{"formula": "rutile SnO2", "case": "N on the O site, charge +2, spin 1/2, about C1 symmetry, nucleus: Sn with 5 O at 1.94 to 2.44 Å and 1 N at 2.06 Å, 2.06 Å from the atom with the most spin", "xc": "r2SCAN on HSE06 geometries", "remark": "this charge is never the stable one; the isotropic part lacks core polarization", "isotropic ¹¹⁹Sn hyperfine coupling constant A_iso [MHz]": 363, "A_dip(¹¹⁹Sn) (A∥ = A_iso + 2A_dip) [MHz]": 4.99}